Task: estimate the PBEsol result for Co (space group P6₃/mmc, no. 194) (under a constant hydrostatic pressure of 8 GPa, in tension along [0001], other stresses relaxed, stress and strain counted from the hydrostatic state).
Answer: minimum eigenvalue of the acoustic tensor at 7.5% tensile strain 66.6 GPa and minimum eigenvalue of the acoustic tensor at 10% tensile strain 50.6 GPa

Task: estimate the r²SCAN result for Ag3Sn (space group Pmmn) (D0a structure, axes b < c < a, in tension along [100], other stresses relaxed).
Answer: minimum eigenvalue of the acoustic tensor at 8.8% tensile strain 4.4 GPa

Q: What does r²SCAN give for TaAl₃ (space group I4/mmm, no. 139) (D022 structure, in tension along [100], other stresses relaxed)?
A: The minimum eigenvalue of the acoustic tensor at 10% tensile strain is 47.1 GPa and the minimum eigenvalue of the acoustic tensor at 12.5% tensile strain is 27.3 GPa.

Task: estimate the r²SCAN result for LiNbO₃ (space group R3c, no. 161) (LiNbO3-type structure, in biaxial tension in (11-20), equal strains in the plane, free along its normal) (remark: past the first instability in r2SCAN).
Answer: effective elastic constant of the slowest sound wave at a biaxial strain of 8% -20.0 GPa and effective elastic constant of the slowest sound wave at a biaxial strain of 12% -87.2 GPa